Computed values

Q: What does OFR2 give for MoAl5 (R-3c)?
A: The average DOS within approximately ±0.4 eV of the Fermi level is 0.273 states/eV per atom.

Task: estimate the HISS result for Sn incorporated on the As sublattice in Ba2As (Pnma) (on 1 of 8 sublattice sites).
Answer: average DOS within approximately ±0.4 eV of the Fermi level 0.602 states/eV per atom